PBEsol predicts that Cd₄S₄SeZn(010) (space group Imm2, orthorhombic) (8.1 Å film) has an electron affinity (EA) of 4.27 eV.
r2SCAN predicts that a neutral C-on-N antisite in Zr4CuC2N (space group R-3m) (32-atom cell) has a density of states within about 0.4 eV of the Fermi energy of 0.434 states/eV per atom.
r2SCAN gives the (110) surface of Sc2CuS (space group Cmcm) (10.5 Å film) a nearest-neighbor distance averaged over all atoms of 2.528 Å, a height difference between the highest and lowest nuclei in the film of 9.703 Å and a smallest interatomic separation of 2.495 Å.
PET-MAD-S 1.6 (machine-learned potential) predicts that CaGa₂Pt₂ (space group P4/nmm, tetragonal) has an incompressibility of 94 GPa.
HSE06 predicts that Pd₂SnTi₂(101̄1) (space group R3̄m, rhombohedral) (11.1 Å film) has a workfunction of 3.85 eV.
r2SCAN predicts that a neutral vacant titanium site (VTi) in Ba₃NbO₉Ti₂ (space group P3̄m1, trigonal) (30-atom cell) has a mean radial shift ⟨Δr⟩ of the defect's first neighbours (negative if inward) of 0.175 Å and a maximum host-atom displacement of 0.205 Å.
r2SCAN predicts that Ag₃Cl₄Li(100) (space group I4̄2m, tetragonal) (14.5 Å film) has an E_vac − E_VBM of 7.49 eV.
PBEsol gives AlInN₂O₂Zn₂ (space group Pc, monoclinic) a directionally averaged hole effective mass (harmonic mean) of 0.505 m_0, an optical transition energy (median) of 6.404 eV and a ΔH_mix relative to ZnAlNO (Pca21) and ZnInNO (Pca21) of 28.87 meV per atom.
HSE06 predicts that indium at the germanium position (InGe) in BaGeNi (space group Pnma, orthorhombic) (1 in 8) has a density of states within about 0.4 eV of the Fermi energy of 0.425 states/eV per atom.
HSE06 predicts that hydrogen at the fluorine position (HF) in BaCF₂O₃Zn (space group P6₃/m, hexagonal) (1 in 12) has a calculated largest energy gap near the Fermi level of 6.194 eV and a calculated energy separation between the highest filled and lowest empty states of 6.194 eV.
MACE-MPA-0 (machine-learned potential) predicts that tantalum at the scandium position (TaSc) (site 1 of 2) in C₂InSc₄Sn (space group P6̄m2, hexagonal) (1 in 16) has an energy of substitution of 0.02 eV.
vdW-DF-cx predicts that niobium at the aluminum position (NbAl) in orthorhombic silver aluminate (1 in 8) (remark: doubtful: it includes the strain energy of another functional's geometry) has an energy of substitution of 1.83 eV.